Calculated properties

Sc4RhGa3, (110) slab, roughly 9 Å in thickness, outermost Ga sites occupied by Al
functional: DFT-PBEsol
average nearest-neighbor distance ⟨d_NN⟩: 2.789 Å
height difference Δz between the highest and lowest atoms: 7.299 Å
nearest-neighbor distance between a substituted site and the rest of the film: 2.857 Å

ThNI, Br substituting for I in a sheet, 25% Br
functional: DFT (r2SCAN)
electron affinity χ: 3.04 eV